DFT results

r²SCAN run on V_O + N near the interface of a-ZrO2 on a-Al2O3, 0.1 Å into the a-Al2O3 from interface 1 (remark: one site in one model; shallow levels aren't counted; the defect moves or rebonds away from this site; includes a wider rearrangement of the stack; a more oxidized form may be more stable; its depth differs with its charge) finished: thermodynamically stable charge state with EF at the valence band maximum of amorphous ZrO2 = 5 e, stable charge state at the CBM of amorphous ZrO2 = -1 e